compound & symmetry & case & functional & remark & result & lab value \\
\hline
InGa4As5(100) slab & Imm2 & 8.3 Å thick & PBE+D3(BJ) & - & electron affinity 3.91 eV & - \\
InGaAlP3 & P3m1 & - & WC & - & mean electron mass 0.13 m_e & - \\
TaVN2 & P-6 & - & SevenNet-l3i5 (machine-learned potential) & - & shear modulus (Hill average) 65.09 GPa; Young's modulus (Hill average) 181.9 GPa; elastic constant C11 351.8 GPa; elastic constant C12 298.1 GPa; elastic constant C13 208.2 GPa; elastic constant C33 528.0 GPa & - \\
HfTi3 & Imm2 & - & PBEsol & - & density of states within about 0.2 eV of the Fermi level 1.061 states/eV per atom; mean Fermi velocity 2.623 10⁵ m/s & - \\
tetragonal AGS(110) slab & - & 4.0 Å thick & LDA & - & ionization energy 6.49 eV & - \\
FeSi-type manganese silicide(001) slab & - & 9.0 Å thick & PBEsol & - & work function 4.18 eV & - \\
Ag2NiSn & P4/nmm & - & PBEsol & - & density of states within about 0.2 eV of the Fermi level 0.454 states/eV per atom; shear modulus (Hill average) 30.98 GPa; Young's modulus (Hill average) 85.56 GPa; elastic constant C11 165.7 GPa; elastic constant C12 87.81 GPa; elastic constant C13 110.0 GPa & - \\
Cd4SSeTe2(11-20) slab & R3m & 8.8 Å thick & HSE06 & - & computed smallest direct gap 2.182 eV & - \\
Al2AsSb & P1 & Se incorporated on the As sublattice (Se(As)) (site 3 of 3), 1/6 substitution & PBE+D3 & doubtful: it includes the strain energy of another functional's geometry & substitution energy 0.25 eV & - \\
CoC2N2S2 & C2/m & nanosheet, number of layers: 1 & HSEsol & - & electron affinity 4.05 eV & - \\
C15 ScCo2 & - & neutral H at an interstitial site (H(i)), Co-rich limit, 24-atom supercell & PBE & - & defect formation energy 0.11 eV & - \\
Be2Zn6S6TeSe & Pm & - & PBEsol & - & mean electron mass 0.18 m_e & - \\
TaVWN3 & P-6 & - & optB88-vdW & - & elastic constant C33 615.2 GPa; elastic constant C44 147.8 GPa; Poisson's ratio (Hill average) 0.287 & - \\
WC-type vanadium(IV) carbide(11-20) slab & - & 9.8 Å thick & PBEsol & - & net moment 0.09 μB/atom & - \\
hexagonal diamond (carbon) & - & (0001) face, H-passivated thin film, t = 12.5 Å & non-SCC DFTB+LJ (tight binding) & - & computed smallest direct gap 7.892 eV & bulk C (diamond, Fd-3m): smallest direct gap 7.3 eV \\
nevskite (bismuth monoselenide) & - & neutral Bi monovacancy (V(Bi)) (site 3 of 3), Se-rich limit, 36-atom supercell & r2SCAN & doubtful: it includes the strain energy of another functional's geometry & defect formation energy 1.57 eV & - \\
rhombohedral indium sesquioxide & - & - & PBEsol & - & lattice constant a 5.518 Å; lattice constant c 14.55 Å; density 7.210 g/cm³; mean distance to the nearest neighbour 2.133 Å; mean distance from In to its 6 nearest neighbours 2.197 Å & a = 5.49, c = 14.52 Å (corundum type), density 7.31 g/cm³ (rhombohedral, calculated from the unit cell) \\
2H-stannic sulfide & - & - & PBE+D3(BJ) & - & lattice constant a 3.669 Å; lattice constant c 5.806 Å; density 4.484 g/cm³; mean distance to the nearest neighbour 2.583 Å; mean spacing of the layers 5.806 Å & a = 3.639, c = 5.884 Å (CdI2 type), density 4.49 g/cm³ \\
delafossite PtCoO2(11-20) slab & - & 4.2 Å thick & r2SCAN & doubtful: it includes the strain energy of another functional's geometry & surface energy 2.09 J/m2 & - \\
Fe3NiI4Br4 & - & sheet & PBEsol & - & computed band gap 0.00 eV & - \\
ZrNbSi2 & Pmc21 & - & PBE & - & density of states within about 0.4 eV of the Fermi level 0.484 states/eV per atom & - \\
HfZrSi2O8 & I-4 & - & r2SCAN+rVV10 & - & computed band gap 4.77 eV & - \\
cubic SrF2 & Fm-3m & - & LAK & doubtful: it includes the strain energy of another functional's geometry & energy of formation -4.34 eV/atom & formation enthalpy -1217.1 kJ/mol, or -4.2048 eV/atom (cubic, 298 K) \\
manganese monoantimonide(11-20) slab & P63/mmc & 8.0 Å thick & PBEsol & - & mean distance to the nearest neighbour 2.651 Å; distance between the film's outermost nuclei 6.202 Å; shortest distance between two atoms 2.643 Å & - \\